Computed values

| Compound | Symmetry | Functional | c<sub>V</sub>(298 K) [J g⁻¹ K⁻¹] |
|---|---|---|---|
| NaHoSe2 | R-3m | r2SCAN+rVV10 | 0.278 |
| tetragonal KSn<sub>2</sub>Cl<sub>5</sub> | I4/mcm | r2SCAN+rVV10 | 0.425 |
| La2GeS5 | P21/c | DFT-r2SCAN | 0.357 |
| alpha-NaSbS<sub>2</sub> | - | DFT-r2SCAN | 0.448 |
| monoclinic Er<sub>2</sub>Si<sub>2</sub>O<sub>7</sub> | C2/m | DFT-r2SCAN | 0.373 |
| monoclinic (H<sub>3</sub>O)Nd(SO<sub>4</sub>)<sub>2</sub> | P2<sub>1</sub>/c | r2SCAN+rVV10 | 0.608 |
| tetragonal Mg<sub>2</sub>ZnMnO<sub>4</sub> | I-42m | r2SCAN+U | 0.656 |
| orthorhombic Mn<sub>2</sub>GeSe<sub>4</sub> | Pnma | DFT-r2SCAN | 0.334 |
| HfCoAs | F-43m | DFT-r2SCAN | 0.222 |
| rhombohedral MgMn<sub>2</sub>(BO<sub>3</sub>)<sub>2</sub> | R-3 | r2SCAN+U | 0.716 |
| LiInSe2 | Pna21 | r2SCAN+rVV10 | 0.329 |
| trigonal SrMg<sub>2</sub>Bi<sub>2</sub> | P-3m1 | r2SCAN+rVV10 | 0.216 |
| triclinic C<sub>3</sub>H<sub>4</sub>LiN<sub>7</sub>O | P-1 | r2SCAN+rVV10 | 1.04 |
| Ga4Sb3As | I-42m | r2SCAN+rVV10 | 0.262 |
| tetragonal ZnBeSi<sub>2</sub>N<sub>4</sub> | I-4 | DFT-r2SCAN | 0.612 |
| claudetite (As2O3) | P21/c | r2SCAN+rVV10 | 0.478 |
| orthorhombic SrCaMgP<sub>2</sub> | Cmc2<sub>1</sub> | r2SCAN+rVV10 | 0.533 |
| orthorhombic Ca<sub>2</sub>GaRhO<sub>5</sub> | Cmc2<sub>1</sub> | DFT-r2SCAN | 0.526 |
| CsAuPSeS2 | C2/m | r2SCAN+rVV10 | 0.266 |
| vacancy-ordered double perovskite Cs<sub>2</sub>TcCl<sub>6</sub> | - | r2SCAN+rVV10 | 0.367 |
| monoclinic Sr<sub>2</sub>Ti<sub>6</sub>O<sub>13</sub> | C2/m | r2SCAN+U | 0.599 |
| tetragonal ZnBeGe<sub>2</sub>N<sub>4</sub> | I-4 | DFT-r2SCAN | 0.470 |
| cubic CsXeF<sub>7</sub> | P2<sub>1</sub>3 | DFT-r2SCAN | 0.488 |
| monoclinic Mg(ClO<sub>3</sub>)<sub>2</sub>·2H<sub>2</sub>O | P2<sub>1</sub>/c | r2SCAN+rVV10 | 0.996 |